DFT results

* Si⁰→Si²⁺→O migration step of Sb in the Si(001)/SiO2 interface structure (entry 34 of model A, with Si–Si = 2.38 Å and ∠(Si–O–Si) = 142°): PET-MAD (a learned potential) net energy change on hopping -0.224 eV, diffusion barrier 0.364 eV
* In-for-Si substitution in layer 2 of a-Ti0.50Si0.50/Si interface sample 19 (site 4, NN: 1 Ti + 4 Si): PET-MAD (a learned potential, unrelaxed) segregation energy with respect to a bulk site -0.454 eV
* atomic oxygen on the V monolayer supported on Pt(111) at a strain of +4%: BEEF-vdW (VASP, free layers: 2, k points: 12, layers: 4, spin orbit: False) O adsorption energy at 1/4 ML coverage -5.61 eV, change in work function at a coverage of 1/4 monolayer 0.13 eV
* Sb for Si in plane 3 (site 1, with 4 Si as neighbours) at a contact of amorphous Ni0.50Si0.50 on Si, sample 3: a tunnelling model on HSE06 with spin–orbit coupling log₁₀(ρc in Ω·cm²) -9.34
* reaction of the F2Si moiety of H-capped cyclo-Si2O2 with HF: MP2 (PySCF) reaction barrier 0.486 eV, E_rxn -1.679 eV
* Si⁰–Si²⁺–O migration pathway for oxygen in model B of the interface between (001) silicon and SiO2 (entry 32: Si–Si = 2.38 Å, Si–O–Si = 143°) with +5.2% applied strain: PET-MAD (a learned potential) net energy change on hopping 5.10 eV, diffusion barrier 5.10 eV
* Ge migration along O-Si⁴⁺-O in amorphous SiO2 under +1.5% strain (model E, around site 32, Si-O-Si angles 120° and 133°): PET-MAD (a learned potential) net energy change on hopping 0.383 eV, diffusion barrier 1.08 eV
* phosphorus dopant replacing silicon at site 1 of atomic plane 4 (coordinated by 4 Si) at the interface between silicon and amorphous Co0.50Si0.50, sample 3: r2SCAN (VASP, relaxed) segregation energy with respect to a bulk site -0.63 eV, ΔSBH for electrons -0.912 eV, added volume ΔV from the dopant -1.71 Å3
* a (20-23) grain boundary in Ru with O in hole 1 and O in hole 2 and S for its tight atom: r2SCAN (our DFT code, on a learned potential's structure, mesh ang: 32) mean segregation energy ΔE_seg per point defect -1.95 eV, grain boundary energy (GBE) -1.26 J m-2
* S hopping along Sn(for Si³⁺)-Se(for O)-Ge(for Si⁴⁺) at a Si(111)/SiO2 interface, model A (across 20: Si-O-Si 140°): PET-MAD (a learned potential) net energy change on hopping 0.0587 eV, diffusion barrier 0.229 eV
* oxygen on a monolayer of Hf on Sc(0001): PET-MAD (a learned potential) O adsorption energy at 1/4 ML coverage -7.51 eV, O adsorption energy (θ = 1/4 → 1/2 ML) -6.99 eV, adsorption energy E_ads of the O added between 1/2 and 1 ML -6.51 eV, vertical vibrational frequency of oxygen at a coverage of 1/4 monolayer 454 cm^-1
* Se_Si in the film at the a-Ti0.50Si0.50/Si interface (sample 3, site 4, neighbors: 7 Ti, 3 Si): PET-MAD (a learned potential, unrelaxed) segregation energy with respect to a bulk site -0.569 eV
* Σ11(113) grain boundary in Cu with a vacancy at its most open atomic site: PET-MAD (a learned potential) mean segregation energy ΔE_seg per point defect -1.19 eV, grain boundary energy (GBE) 0.341 J m-2, volume expansion per unit boundary area 0.152 Å
* oxygen on a monolayer of Pt on Ir on W(110): PET-MAD (a learned potential) O adsorption energy at 1/4 ML coverage -1.99 eV, O adsorption energy (θ = 1/4 → 1/2 ML) -1.55 eV, adsorption energy E_ads of the O added between 1/2 and 1 ML 0.142 eV, vertical vibrational frequency of oxygen at a coverage of 1/4 monolayer 401 cm^-1
* Σ13(134) grain boundary in Mo with a vacancy at the loose site: PET-MAD (a learned potential) mean segregation energy ΔE_seg per point defect -2.13 eV, grain boundary energy (GBE) 2.07 J m-2, volume expansion per unit boundary area 0.193 Å
* Pd hopping along Si⁰-Ge(for Si³⁺)-CH2(for O) at a Si(111)/SiO2 interface, model A (entry 45: Si-Si 2.36 Å, Si-O-Si 141°): PET-MAD (a learned potential) net energy change on hopping 0.905 eV, diffusion barrier 1.13 eV
* B in a void of the film (site 2, with 1 Ti and 2 Si as neighbours) at a contact of amorphous Ti0.50Si0.50 on Si, sample 4: a tunnelling model on HSE06 with spin–orbit coupling log₁₀(ρc in Ω·cm²) -8.47
* arsenic dopant replacing silicon at site 4 of atomic plane 2 (coordinated by 4 Si) at the interface between silicon and amorphous Mo0.33Si0.67, sample 2: PET-MAD (a learned potential, unrelaxed) segregation energy with respect to a bulk site -0.104 eV
* oxygen on Ru(0001), after 1.5 L of O2 at 200 K: kinetic Monte Carlo on the mean of r2SCAN and BEEF-vdW oxygen coverage 0.37 ML
* O adsorbed on monolayer Ir on Os(0001): r2SCAN (our DFT code) O adsorption energy at 1/4 ML coverage -1.54 eV, O adsorption energy (θ = 1/4 → 1/2 ML) -1.10 eV, adsorption energy E_ads of the O added between 1/2 and 1 ML -0.22 eV, vertical vibrational frequency of oxygen at a coverage of 1/4 monolayer 514 cm^-1
* sodium hopping along the O-Si⁴⁺-O unit at site 15, with Si-O-Si bond angles of 143° and 135°, at the -1.5%-strained SiO2/Si(001) interface (model B, net charge +1): r2SCAN (CP2K, on a learned potential's structure) net energy change on hopping -1.07 eV, diffusion barrier 0.0384 eV
* a (10-11) grain boundary in Ru with O in hole 2 and O in hole 3: PET-MAD (a learned potential, grain ang: 16, relaxed ang: 11) mean segregation energy ΔE_seg per point defect -1.67 eV, grain boundary energy (GBE) -3.66 J m-2, volume expansion per unit boundary area 1.37 Å
* the insertion of AlCl into H3C-SiH3: ωB97M-V (PySCF) ΔE‡ for insertion 186.03 kJ/mol, ΔEr -54.80 kJ/mol, singlet–triplet gap of the inserting species 321.44 kJ/mol
* In(CH3) insertion into H3Si-Cl: MP2 (PySCF) well depth of the reactant complex 14.22 kJ/mol, ΔE‡ for insertion 62.80 kJ/mol, ΔEr -56.72 kJ/mol
* Sn-for-Si substitution in layer 1 of a-Ti0.50Si0.50/Si interface sample 23 (site 2, NN: 3 Ti + 3 Si): r2SCAN (VASP, relaxed) segregation energy with respect to a bulk site -0.227 eV, ΔSBH for electrons 0.0526 eV, added volume ΔV from the dopant 7.82 Å3
* Al hopping along O-Si⁴⁺-O in amorphous SiO2, model B (around 27: Si-O-Si 128° and 129°): PET-MAD (a learned potential) formation energy (reference: atom in c-Si) 2.17 eV, net energy change on hopping 0.307 eV
* S-for-Si substitution in layer 2 of a-Co0.50Si0.50/Si interface sample 2 (site 4, NN: 1 Co + 4 Si): a tunnelling model on HSE06 with spin–orbit coupling log₁₀(ρc in Ω·cm²) -9.27
* Ga migration along Ge–O–Si⁴⁺ (Ge replacing Si³⁺) at the Si(110)/SiO2 interface under -1.2% strain (model A, across bridge 1, Si–O–Si angle 125°): r2SCAN (VASP, relaxed, spin orbit: False) net energy change on hopping 1.27 eV, diffusion barrier 1.48 eV
* Cu Σ27(115) GB with S segregated to interstitial position 1: DFT (r2SCAN) mean segregation energy ΔE_seg per point defect -0.475 eV, volume expansion per unit boundary area 1.15 Å, area-specific resistance 0.6584 fΩ m²
* oxygen on Pt(111) at +2% strain: BEEF-vdW (VASP, free layers: 2, k points: 12, layers: 4) O adsorption energy at 1/4 ML coverage -1.12 eV, O adsorption energy (θ = 1/4 → 1/2 ML) -0.675 eV, adsorption energy E_ads of the O added between 1/2 and 1 ML 0.303 eV, change in work function at a coverage of 1/4 monolayer 0.19 eV
* gallium dopant replacing silicon at site 1 of atomic plane 2 (coordinated by 4 Si) at the interface between silicon and amorphous Ti0.50Si0.50, sample 23: HSE06 with spin–orbit coupling segregation energy with respect to a bulk site -0.618 eV, ΔSBH for electrons 0.284 eV
* N hop via Si2+–O–Si4+ (Si(001)/SiO2 interface, model A, crossing 27, θ(Si–O–Si) = 161°, q = +1): HSE06 (CP2K, on a learned potential's structure) defect formation energy relative to the atom in c-Si and an equally charged host 3.21 eV, diffusion barrier 0.324 eV